compound & space group & case & observed & functional & remark & result \\
\hline
β-MoZnO$_4$ (110) & - & t$_{film}$ = 7.2 Å & bulk MoZnO4 (wolframite, P2/c): band gap 3.22 eV & r2SCAN & - & calculated minimum direct energy gap 2.945 eV \\
Fe2Co4CGe2 & - & (101) film, about 12 Å thick ({111} on the underlying cubic axes), with Ir for the outermost Co & - & PBEsol & - & total magnetic moment per atom 0.33 μ_B/atom \\
Ti$_4$MgN$_5$ & No. 71 & - & - & HSE06 & - & average DOS within approximately ±0.2 eV of the Fermi level 0.248 states/eV per atom \\
ordered Hf$_{0.25}$Ti$_{0.25}$Zr$_{0.5}$S$_2$ & No. 5 & - & - & LC-ωPBE & - & calculated band gap E$_g$ 6.25 eV \\
Ta8Rh & I4/mmm & - & - & LDA & doubtful: it includes the strain energy of another functional's geometry & ΔE$_f$ -0.14 eV/atom \\
hexagonal perovskite Ta$_4$Ba$_5$O$_{15}$ & - & $\mathrm{Sn_{Ta}}$ (3-fold site), 1/4 substitution & - & optB86b-vdW & doubtful: it includes the strain energy of another functional's geometry & energy of substitution 6.96 eV \\
InS & No. 166 & 2D slab, number of layers: 1 & - & PET-MAD-S 1.6+D3(BJ) (machine-learned potential) & - & energy of cleavage 0.32 J/m2 \\
SnNiLuLi & No. 216 & $\mathrm{O_{i}}^{×}$, 32-atom supercell, elemental reference states & - & PBEsol & - & formation enthalpy -2.09 eV \\
ordered CoNiGe$_{0.5}$Si$_{1.5}$ & No. 6 & $\mathrm{Ir_{Co}}$ (10-fold site), 1/8 substitution & - & PBEsol & - & average DOS within approximately ±0.4 eV of the Fermi level 0.359 states/eV per atom \\
Ba$_2$Se$_3$ (010) & No. 2 & t$_{film}$ = 4.9 Å & - & HSE06+BSE & - & binding energy of the first direct exciton 1.534 eV; first bright exciton energy E$_X$ 1.816 eV \\
PtRhMo (110) & No. 107 & t$_{film}$ = 9.7 Å & - & BEEF-vdW & - & average DOS within approximately ±0.2 eV of the Fermi level 1.135 states/eV per atom \\
AlIr$_2$Mo & No. 123 & - & - & LDA & doubtful: it includes the strain energy of another functional's geometry & ΔE$_f$ -0.64 eV/atom \\